DFT results

Compound  Case  Method  Result
wurtzite GaN with 8.33% Y on the cation sublattice  (0001) layer biaxially strained by -2%, one Ga44Y4N48 quasirandom cell, no configurational averaging  r²SCAN+rVV10  effective coordination number of Ga 4.0; average bond length of Ga 1.934 Å; effective coordination number of Y 4.0; average bond length of Y 2.179 Å; effective coordination number of N 3.9; average bond length of N 1.943 Å
wurtzite GaN with 8.33% Be and 8.33% Sn on the cation sublattice  zero pressure, one Ga40Be4Sn4N48 SQS  r²SCAN+rVV10  effective coordination number of Ga 4.0; average bond length of Ga 1.946 Å; effective coordination number of Be 4.0; average bond length of Be 1.824 Å; effective coordination number of Sn 4.0; average bond length of Sn 2.040 Å